Task: estimate the SevenNet-l3i5+D3(BJ) (machine-learned potential) result for SrZrAs2O8 (C2/m, monoclinic).
Answer: incompressibility 52 GPa

Task: estimate the SevenNet-0 (machine-learned potential) result for Co(Ni) in LaNi2Ga (R-3m, rhombohedral) (on 1 of 16 sublattice sites).
Answer: ΔE_sub 0.48 eV

Task: estimate the r2SCAN+rVV10 result for Mn(Cr) in Rb3CrO8 (I-42m, tetragonal) (on 1 of 4 sublattice sites).
Answer: net μ_spin per cell 5 μ_B and largest on-site spin moment 2.605 μ_B

Task: estimate the r²SCAN result for a neutral Cr vacancy in HgCrF6 (R-3) (32-atom cell).
Answer: mean outward relaxation of the nearest neighbours around the defect 0.417 angstrom and max. displacement of host atoms 0.446 angstrom